Ti2SSe3 (P-1) / r2SCAN+D3(BJ) / volume 22 Å³ per atom
AlSbSe (P2<sub>1</sub>/m), on the lattice of AlAsSe / HSE06+D3 / calculated bandgap energy 1.2 eV
C<sub>2</sub>H<sub>6</sub>N<sub>10</sub>O<sub>2</sub> (P-1), at 4 GPa / HSE06+D3(BJ) (remark: without LO-TO splitting) / highest Γ-point phonon frequency 3152 cm⁻¹
C4H5N3O5 (P-1) / HISS / calculated min. direct gap 4.092 eV
Ga<sub>3</sub>Al<sub>2</sub>AsNP<sub>3</sub> (C222<sub>1</sub>), +1.5% biaxial strain in the (001) plane, other dimensions held / r2SCAN / total energy per atom referenced to zero strain 5.868 meV atom⁻¹ / direction-averaged in-plane stress σ<sub>ip</sub> (positive for tension) 3.249 GPa
Sr<sub>2</sub>BiSbO<sub>6</sub> (R-3) / r2SCAN / formation enthalpy -2.3 eV atom⁻¹
NbSn (I4/mmm), -0.8% uniaxial strain along [001] / r2SCAN / ⟨ε<sub>⊥</sub>⟩ 0.182 %
KAlSe<sub>2</sub> (I-42d) / HSE06 / unit cell dimension a 7.191 angstrom / length of lattice vector c 8.993 angstrom / calculated density 3.200 g/cm^3 / mean NN distance 2.612 angstrom / shortest K–neighbor distance in the first coordination shell 3.266 angstrom / longest K bond length in the first coordination shell 3.266 angstrom
KBaBi (F-43m) / LDA (remark: doubtful) / hole eff. mass (directional harmonic avg.) 0.914 m₀
IrNi<sub>3</sub> (C2/m) / r2SCAN / DOS within ~0.2 eV of E<sub>F</sub> 1.079 states/eV per atom / average Fermi velocity 2.877 10⁵ m/s / spin polarization P close to the Fermi level -46.28 % / largest on-site spin moment 0.811 Bohr magnetons
Cd<sub>4</sub>SnS<sub>2</sub>Se<sub>3</sub> (R-3m) / LAK / DOS within ~0.2 eV of E<sub>F</sub> 0.091 states/eV per atom
Nb<sub>3</sub>WSi<sub>2</sub>C<sub>6</sub> (P3m1), +1.5% shear strain between [11-20] and [0001] / PBEsol (remark: doubtful: the average over energy may be far from the value at the Fermi level itself, and can even change the other way) / DOS within ~0.4 eV of E<sub>F</sub> 0.445 states/eV per atom
CrMnIrNi (Pmmm) / r2SCAN (remark: not the ground state; doubtful) / minimum optical phonon frequency ω<sub>min</sub> at the Γ point (imaginary modes negative) 23.90 cm⁻¹
MoFe3 (Pm-3m) / PBEsol+DMFT / largest screened d-shell local moment in the paramagnetic phase 0.547 Bohr magnetons / largest instantaneous d-electron local moment 1.867 Bohr magnetons / quasiparticle mass enhancement 1.764
MgGa<sub>2</sub>SiAs<sub>4</sub> (Aem2) / HSE06 / formation enthalpy -0.4 eV atom⁻¹
Ba2SrRuS6 (I4/m) / PBEsol+DMFT / largest screened d-shell local moment in the paramagnetic phase 0.298 Bohr magnetons / largest instantaneous d-electron local moment 1.280 Bohr magnetons